formula; space group; case; theory; remark; result
HfMoZrCN2; Cmcm; -; HLE17; -; density of states within about 0.4 eV of the Fermi level 0.603 states/eV per atom
Mg2CuAlSe4; I-42m; under biaxial strain of -3% in the (100) plane; DD-r2SCANH; -; computed band gap 3.3 eV
Ba2SiTe4; P21/m; -; HSE06; -; computed band gap 1.9 eV
Ba4MgTe5; R-3m; -; r²SCAN; -; volume 40 Å³ per atom
CaLaNi2Si4; Amm2; +3% biaxial strain in the (100) plane; PBEsol; without LO-TO splitting; highest zone-center phonon 383 cm⁻¹
CsIn4Br5; I4/m; -; PBEsol; -; volume 37 Å³ per atom
CsLiZnO2; I-4m2; -; HLE16; -; electron effective mass 0.46 electron masses
CaLaAu2As2; P-3m1; -; PBEsol; -; volume 23 Å³ per atom
Ba2InO3Br; P4/nmm; -; r²SCAN; -; volume 20 Å³ per atom
PdCu2Al; F-43m; -; BEEF-vdW; -; computed band gap 0.0 eV
Ga2Te5; I4/m; uniaxial strain ∥ [100]: +1.5%; PBEsol; -; "energy relative to the unstrained cell 0.730 meV/atom; uniaxial stress, positive in tension 0.657 GPa"
ZrIr2Ni; P4/mmm; -; HSE12s; -; "elastic constant C13 196.6 GPa; elastic constant C33 401.1 GPa; elastic constant C44 161.4 GPa; Poisson's ratio (Hill average) 0.276; longitudinal speed of sound in a polycrystal 5.385 km/s; transverse speed of sound in a polycrystal 2.997 km/s"
Pb2CdI6; P-31m; under biaxial strain of -1.5% in the (0001) plane; PET-OMAD-S+D3(BJ) (machine-learned potential); -; volume 36 Å³ per atom
Pb4SSe3; P4/mmm; -; r²SCAN; -; bulk modulus 53 GPa
Ti4Ir; I4/m; -; HSE06; -; bulk modulus 157 GPa
Eu2CdBi2; Cmc21; -; PBEsol; -; formation energy -0.7 eV per atom